Task: estimate the r2SCAN result for triclinic MoYON<sub>2</sub> (space group #1).
Answer: Drude plasma energy ħΩ_p 1.96 eV, RMS Fermi velocity 2.66 ×10⁵ m/s, product of resistivity and mean free path 36.6 ×10⁻¹⁶ Ω m², ω<sub>p</sub>,min 1.48 eV, largest principal value of ω<sub>p</sub> 2.41 eV and ρ × λ (best axis) 25.4 ×10⁻¹⁶ Ω m²

Task: estimate the r2SCAN result for orthorhombic FeLaGe<sub>2</sub> (space group #65).
Answer: Drude plasma energy ħΩ_p 2.58 eV, RMS Fermi velocity 3.09 ×10⁵ m/s, product of resistivity and mean free path 25.1 ×10⁻¹⁶ Ω m², ω<sub>p</sub>,min 1.77 eV, largest principal value of ω<sub>p</sub> 3.31 eV and ρ × λ (best axis) 17.6 ×10⁻¹⁶ Ω m²

Task: estimate the r2SCAN result for monoclinic Al<sub>3</sub>Ga<sub>3</sub>La<sub>2</sub> (space group #6).
Answer: Drude plasma energy ħΩ_p 3.54 eV, RMS Fermi velocity 5.79 ×10⁵ m/s, product of resistivity and mean free path 24.7 ×10⁻¹⁶ Ω m², ω<sub>p</sub>,min 2.72 eV, largest principal value of ω<sub>p</sub> 4.74 eV and ρ × λ (best axis) 14.4 ×10⁻¹⁶ Ω m²

Q: What does r2SCAN give for tetragonal AuCuZr<sub>2</sub> (space group #99)?
A: The Drude plasma energy ħΩ_p is 4.60 eV, the RMS Fermi velocity is 5.27 ×10⁵ m/s, the product of resistivity and mean free path is 12.6 ×10⁻¹⁶ Ω m², the ω<sub>p</sub>,min is 4.16 eV, the largest principal value of ω<sub>p</sub> is 4.80 eV and the ρ × λ (best axis) is 11.5 ×10⁻¹⁶ Ω m².

Task: estimate the r2SCAN result for tetragonal InZnPt<sub>2</sub> (space group #139).
Answer: Drude plasma energy ħΩ_p 7.33 eV, RMS Fermi velocity 12.1 ×10⁵ m/s, product of resistivity and mean free path 11.6 ×10⁻¹⁶ Ω m², ω<sub>p</sub>,min 6.16 eV, largest principal value of ω<sub>p</sub> 9.24 eV and ρ × λ (best axis) 7.38 ×10⁻¹⁶ Ω m²

Q: What does r2SCAN give for tetragonal AlRh<sub>4</sub>Mg<sub>3</sub> (space group #123)?
A: The Drude plasma energy ħΩ_p is 6.11 eV, the RMS Fermi velocity is 7.30 ×10⁵ m/s, the product of resistivity and mean free path is 9.91 ×10⁻¹⁶ Ω m², the ω<sub>p</sub>,min is 5.01 eV, the largest principal value of ω<sub>p</sub> is 6.60 eV and the ρ × λ (best axis) is 8.45 ×10⁻¹⁶ Ω m².

Q: What does r2SCAN+rVV10 give for rhombohedral Hf<sub>5</sub>P<sub>2</sub>Te<sub>4</sub> (space group #166)?
A: The Drude plasma energy ħΩ_p is 2.11 eV, the RMS Fermi velocity is 3.88 ×10⁵ m/s, the product of resistivity and mean free path is 52.4 ×10⁻¹⁶ Ω m², the ω<sub>p</sub>,min is 0.91 eV, the largest principal value of ω<sub>p</sub> is 2.50 eV and the ρ × λ (best axis) is 38.0 ×10⁻¹⁶ Ω m².

Q: What does r2SCAN give for Ca2AuAs2 (space group C2/m)?
A: The Drude plasma energy ħΩ_p is 1.34 eV, the RMS Fermi velocity is 6.00 ×10⁵ m/s, the product of resistivity and mean free path is 171 ×10⁻¹⁶ Ω m², the ω<sub>p</sub>,min is 0.53 eV, the largest principal value of ω<sub>p</sub> is 1.75 eV and the ρ × λ (best axis) is 101 ×10⁻¹⁶ Ω m².

Q: What does r2SCAN give for tetragonal Rh<sub>4</sub>YP<sub>2</sub> (space group #136)?
A: The Drude plasma energy ħΩ_p is 4.11 eV, the RMS Fermi velocity is 4.03 ×10⁵ m/s, the product of resistivity and mean free path is 12.4 ×10⁻¹⁶ Ω m², the ω<sub>p</sub>,min is 3.29 eV, the largest principal value of ω<sub>p</sub> is 5.39 eV and the ρ × λ (best axis) is 7.50 ×10⁻¹⁶ Ω m².

Q: What does r2SCAN give for tetragonal MoV<sub>2</sub> (space group #139)?
A: The Drude plasma energy ħΩ_p is 6.87 eV, the RMS Fermi velocity is 4.49 ×10⁵ m/s, the product of resistivity and mean free path is 5.27 ×10⁻¹⁶ Ω m², the ω<sub>p</sub>,min is 6.18 eV, the largest principal value of ω<sub>p</sub> is 7.19 eV and the ρ × λ (best axis) is 4.80 ×10⁻¹⁶ Ω m².

Task: estimate the r2SCAN result for Y7GeS5 (space group Cmcm).
Answer: Drude plasma energy ħΩ_p 2.42 eV, RMS Fermi velocity 3.21 ×10⁵ m/s, product of resistivity and mean free path 29.4 ×10⁻¹⁶ Ω m², ω<sub>p</sub>,min 1.94 eV, largest principal value of ω<sub>p</sub> 2.70 eV and ρ × λ (best axis) 25.7 ×10⁻¹⁶ Ω m²

Q: What does r2SCAN give for hcp Au (space group #194)?
A: The Drude plasma energy ħΩ_p is 9.11 eV, the RMS Fermi velocity is 14.2 ×10⁵ m/s, the product of resistivity and mean free path is 8.46 ×10⁻¹⁶ Ω m², the ω<sub>p</sub>,min is 8.99 eV, the largest principal value of ω<sub>p</sub> is 9.17 eV and the ρ × λ (best axis) is 8.22 ×10⁻¹⁶ Ω m².
Measurements on Au (Fm-3m) find a plasma energy of 8.9 eV (Drude fit with constant interband permittivity).

Q: What does r2SCAN give for orthorhombic Ga<sub>4</sub>Ir<sub>3</sub>Ru (space group #47)?
A: The Drude plasma energy ħΩ_p is 5.52 eV, the RMS Fermi velocity is 9.77 ×10⁵ m/s, the product of resistivity and mean free path is 16.5 ×10⁻¹⁶ Ω m², the ω<sub>p</sub>,min is 5.35 eV, the largest principal value of ω<sub>p</sub> is 5.64 eV and the ρ × λ (best axis) is 16.0 ×10⁻¹⁶ Ω m².

Q: What does r2SCAN give for hexagonal Zn<sub>4</sub>AuZr (space group #191)?
A: The Drude plasma energy ħΩ_p is 5.41 eV, the RMS Fermi velocity is 6.85 ×10⁵ m/s, the product of resistivity and mean free path is 12.1 ×10⁻¹⁶ Ω m², the ω<sub>p</sub>,min is 4.80 eV, the largest principal value of ω<sub>p</sub> is 6.46 eV and the ρ × λ (best axis) is 8.91 ×10⁻¹⁶ Ω m².

Q: What does r2SCAN give for orthorhombic CoMn<sub>2</sub>Hf<sub>3</sub> (space group #47)?
A: The Drude plasma energy ħΩ_p is 3.24 eV, the RMS Fermi velocity is 3.28 ×10⁵ m/s, the product of resistivity and mean free path is 16.7 ×10⁻¹⁶ Ω m², the ω<sub>p</sub>,min is 2.80 eV, the largest principal value of ω<sub>p</sub> is 3.55 eV and the ρ × λ (best axis) is 13.6 ×10⁻¹⁶ Ω m².

Q: What does r2SCAN+rVV10 give for trigonal Sn<sub>3</sub>As<sub>2</sub>Te<sub>6</sub> (space group #147)?
A: The Drude plasma energy ħΩ_p is 0.90 eV, the RMS Fermi velocity is 3.58 ×10⁵ m/s, the product of resistivity and mean free path is 269 ×10⁻¹⁶ Ω m², the ω<sub>p</sub>,min is 0.85 eV, the largest principal value of ω<sub>p</sub> is 0.92 eV and the ρ × λ (best axis) is 258 ×10⁻¹⁶ Ω m².

Q: What does r2SCAN+rVV10 give for orthorhombic ZrI<sub>2</sub>Br (space group #40)?
A: The Drude plasma energy ħΩ_p is 0.73 eV, the RMS Fermi velocity is 2.48 ×10⁵ m/s, the product of resistivity and mean free path is 288 ×10⁻¹⁶ Ω m², the ω<sub>p</sub>,min is 0.24 eV, the largest principal value of ω<sub>p</sub> is 1.19 eV and the ρ × λ (best axis) is 135 ×10⁻¹⁶ Ω m².

Q: What does r2SCAN give for monoclinic In<sub>5</sub>Pt<sub>2</sub>Ca<sub>4</sub> (space group #10)?
A: The Drude plasma energy ħΩ_p is 4.75 eV, the RMS Fermi velocity is 6.76 ×10⁵ m/s, the product of resistivity and mean free path is 16.2 ×10⁻¹⁶ Ω m², the ω<sub>p</sub>,min is 4.09 eV, the largest principal value of ω<sub>p</sub> is 5.30 eV and the ρ × λ (best axis) is 13.8 ×10⁻¹⁶ Ω m².

Q: What does r2SCAN give for tetragonal Ti<sub>2</sub>Pu<sub>2</sub>O<sub>5</sub>Se<sub>2</sub> (space group #139)?
A: The Drude plasma energy ħΩ_p is 0.54 eV, the RMS Fermi velocity is 1.85 ×10⁵ m/s, the product of resistivity and mean free path is 349 ×10⁻¹⁶ Ω m², the ω<sub>p</sub>,min is 0.04 eV, the largest principal value of ω<sub>p</sub> is 0.66 eV and the ρ × λ (best axis) is 234 ×10⁻¹⁶ Ω m².

Q: What does r2SCAN give for tetragonal AlPd<sub>8</sub> (space group #139)?
A: The Drude plasma energy ħΩ_p is 5.67 eV, the RMS Fermi velocity is 3.85 ×10⁵ m/s, the product of resistivity and mean free path is 7.52 ×10⁻¹⁶ Ω m², the ω<sub>p</sub>,min is 5.45 eV, the largest principal value of ω<sub>p</sub> is 6.09 eV and the ρ × λ (best axis) is 6.79 ×10⁻¹⁶ Ω m².

Q: What does r2SCAN give for tetragonal GaMnY<sub>2</sub>C (space group #123)?
A: The Drude plasma energy ħΩ_p is 3.39 eV, the RMS Fermi velocity is 4.58 ×10⁵ m/s, the product of resistivity and mean free path is 21.0 ×10⁻¹⁶ Ω m², the ω<sub>p</sub>,min is 2.89 eV, the largest principal value of ω<sub>p</sub> is 3.61 eV and the ρ × λ (best axis) is 19.2 ×10⁻¹⁶ Ω m².

Task: estimate the r2SCAN result for MgRuO4 (space group P21/c).
Answer: Drude plasma energy ħΩ_p 0.67 eV, RMS Fermi velocity 1.30 ×10⁵ m/s, product of resistivity and mean free path 164 ×10⁻¹⁶ Ω m², ω<sub>p</sub>,min 0.58 eV, largest principal value of ω<sub>p</sub> 0.78 eV and ρ × λ (best axis) 116 ×10⁻¹⁶ Ω m²

Q: What does r2SCAN give for orthorhombic Au<sub>3</sub>NiLa<sub>4</sub> (space group #25)?
A: The Drude plasma energy ħΩ_p is 3.85 eV, the RMS Fermi velocity is 4.25 ×10⁵ m/s, the product of resistivity and mean free path is 15.1 ×10⁻¹⁶ Ω m², the ω<sub>p</sub>,min is 3.46 eV, the largest principal value of ω<sub>p</sub> is 4.17 eV and the ρ × λ (best axis) is 13.8 ×10⁻¹⁶ Ω m².

Q: What does r2SCAN give for monoclinic GaAuMg<sub>2</sub> (space group #11)?
A: The Drude plasma energy ħΩ_p is 6.41 eV, the RMS Fermi velocity is 9.45 ×10⁵ m/s, the product of resistivity and mean free path is 12.0 ×10⁻¹⁶ Ω m², the ω<sub>p</sub>,min is 5.08 eV, the largest principal value of ω<sub>p</sub> is 7.30 eV and the ρ × λ (best axis) is 9.50 ×10⁻¹⁶ Ω m².